Simulation summary

Compound & Space group & System & Functional & Result \\
\hline
trigonal InGaNAs & P3m1, trigonal & - & PBEsol & electronic DOS in a window of about ±0.2 eV centered on the Fermi energy 0.111 states/eV per atom \\
BaBiO3 & Pm-3m & - & r2SCAN & electronic DOS in a window of about ±0.2 eV centered on the Fermi energy 0.152 states/eV per atom; total energy with respect to the C2/m structure 28.05 meV atom⁻¹ \\
tetragonal TiTaAgCu$_2$ & I4mm, tetragonal & - & r2SCAN & electronic DOS in a window of about ±0.2 eV centered on the Fermi energy 0.955 states/eV per atom \\
L12 PtNi$_3$ & - & - & revPBE & electronic DOS in a window of about ±0.2 eV centered on the Fermi energy 1.638 states/eV per atom; spin polarization near E$_F$ -73.66 %; maximum atom-resolved spin moment 0.771 Bohr magnetons \\
Ti3MoN2 & Imm2 & +3% uniaxial strain along [001], other dimensions held & revTPSS & electronic DOS in a window of about ±0.2 eV centered on the Fermi energy 0.703 states/eV per atom \\
ZrTaC2 & R-3m & - & r2SCAN & electronic DOS in a window of about ±0.2 eV centered on the Fermi energy 0.272 states/eV per atom; average Fermi velocity 7.651 10⁵ m/s \\
orthorhombic AuSn$_4$ & Ccce, orthorhombic & same cell size and shape as PdSn$_4$ & r2SCAN & electronic DOS in a window of about ±0.2 eV centered on the Fermi energy 0.386 states/eV per atom \\
NbN & Fm-3m & - & LDA & electronic DOS in a window of about ±0.2 eV centered on the Fermi energy 0.464 states/eV per atom \\